Simulation summary

Within BLYP, AgAlSe₂O₈ (space group No. 12) is found to have a calculated minimum direct band gap of 2.124 eV.
Ca2BiCl (space group R-3m) was studied in hybrid DFT (HSE06), where its calculated minimum direct band gap equals 1.045 eV.
Within PBEsol+U, Ca₂LaO₃ (space group No. 164) is found to have a calculated energy gap of 0.0 eV.
B₃GaP₄ (space group No. 156) was studied in DFT-LDA, where its mean atomic volume equals 13 Å3/atom.
Pb3HgSn2Te6 (space group Amm2) was studied in rev-vdW-DF2, where its mean atomic volume equals 34 Å3/atom.
Within r²SCAN-L, MgHfCoGa (space group No. 216) is found to have an electronic density of states near the Fermi level (within about 0.2 eV) of 0.615 states/eV per atom and a mean Fermi velocity ⟨vF⟩ of 2.918 10⁵ m/s.
Within DFT (r2SCAN), InAlPAs (space group No. 156) (+4.5% shear, axes [11̄00] and [0001]) is found to have a static dielectric constant ε0 of 11.
P2Se5 (space group Fdd2) was studied in DFT (r2SCAN), where its me* equals 0.57 m0.